compound, symmetry, functional, remark, formation enthalpy [eV/atom]
WPd9Zn2, P4/mmm, PET-MAD-S 1.6 (machine-learned potential), -, -0.3
BiIn3Te6, P21/m, DFT (LDA), doubtful: it includes the strain energy of another functional's geometry, -0.2
Nb3WMo6, P21/m, optB88-vdW, doubtful: it includes the strain energy of another functional's geometry, -0.1
Pt5Zn2Al, Pbam, PET-OMat-S (machine-learned potential), -, -0.6